Simulation summary

DFT (r2SCAN) gives titanium tin oxide (TiSn₉O₂₀) (C2/m) a lattice thermal conductivity along a at 300 K by the Boltzmann equation in r2SCAN of 26.13 W/(m K), a lattice thermal conductivity along b at 300 K by the Boltzmann equation in r2SCAN of 23.40 W/(m K), a lattice thermal conductivity along c at 300 K by the Boltzmann equation in r2SCAN of 21.70 W/(m K), a free path beyond which half of the heat is carried at 300 K by the Boltzmann equation in r2SCAN of 73.7 nm, a mean lattice thermal conductivity with one isotope of each element at 300 K by the Boltzmann equation in r2SCAN of 24.54 W/(m K) and a share of the heat-carrying phonons' scattering that is by four-phonon collisions at 300 K by the Boltzmann equation in r2SCAN of 4.0 %. hybrid DFT (HSE06) predicts that titanium tin oxide (Ti₃SnO₈) (Cmmm) has a calculated band gap of 3.42 eV. vdW-DF-cx gives InSiTe₃ (P3̄1m) a volume of 30.4 Å³ per atom. BSE on r2SCAN gives ZnTiN2 (Pna21) a linear dichroism of the N K edge of 1.32 Mb and a depth of the N K edge's first peak under the conduction band by the Bethe-Salpeter equation of -0.1 eV. G0W0 from r2SCAN gives sodium tetrachloroindate (NaInCl₄) (C2/m) (start: r²SCAN) a least direct gap by G0W0 from r2SCAN of 6.07 eV and an excess of the least direct gap over the band gap by G0W0 from r2SCAN of 0.04 eV. a fit to the RPA's screening (on r2SCAN's bands) gives Sr₆CdZr(BO₃)₆ (R3̄) an inverse range of the screening of 1.43 Å⁻¹. hybrid DFT (HSE06) gives magnesium metaborate (MgB₂O₄) (C2/c) a lattice thermal conductivity along a at 300 K by the Boltzmann equation in HSE06 of 14.19 W/(m K), a lattice thermal conductivity along b at 300 K by the Boltzmann equation in HSE06 of 17.47 W/(m K), a lattice thermal conductivity along c at 300 K by the Boltzmann equation in HSE06 of 28.09 W/(m K), a free path beyond which half of the heat is carried at 300 K by the Boltzmann equation in HSE06 of 28.6 nm, a mean lattice thermal conductivity with one isotope of each element at 300 K by the Boltzmann equation in HSE06 of 19.53 W/(m K) and a share of the heat-carrying phonons' scattering that is by four-phonon collisions at 300 K by the Boltzmann equation in HSE06 of 8.5 %. r2SCAN+U gives β-CrPO4 (Cmcm) a shear modulus of 89 GPa and a Young's modulus of 219 GPa. r2SCAN+rVV10 gives Na2MgGeTe4 (I-42m) a volume of 29.3 Å³ per atom. DFT (PBEsol) gives palladium telluride (Pd₇Te) (Fm3̄m) a shear modulus of 36 GPa and a Young's modulus of 102 GPa. r2SCAN+rVV10 gives the (331) face of intermetallic NbW₃ (Fm3̄m) a work function of 4.41 eV. DFT (r2SCAN) gives Sc₄GeTe₃ (Cmmm) a net magnetic moment of 0.00 μB per atom. DFT (r2SCAN) predicts that CuSbSe (Pmn2₁) has a formation energy of -0.10 eV per atom. r2SCAN+U gives Sr3Ga2P4 (C2/c) a volume of 25.0 Å³ per atom. r2SCAN+rVV10 predicts that HfH₂S (P3̄m1) has a density of 7.38 g/cm³, an energy above competing phases of 78 meV/atom and a cohesive energy of 4.56 eV/atom. DFT (PBEsol) predicts that beryllium cadmium tin phosphide (BeCdSn₂P₄) (I4̄) (temperature: 300) has a lattice thermal conductivity in its best direction at 300 K by the Boltzmann equation in PBEsol of 18.81 W/(m K), a mean lattice thermal conductivity with one isotope of each element at 300 K by the Boltzmann equation in PBEsol of 19.11 W/(m K), a share of the heat-carrying phonons' scattering that is by four-phonon collisions at 300 K by the Boltzmann equation in PBEsol of 9.6 %, a free path beyond which half of the heat is carried at 300 K by the Boltzmann equation in PBEsol of 420.4 nm, a lattice thermal conductivity along a at 300 K by the Boltzmann equation in PBEsol of 18.81 W/(m K) and a lattice thermal conductivity along b at 300 K by the Boltzmann equation in PBEsol of 18.81 W/(m K).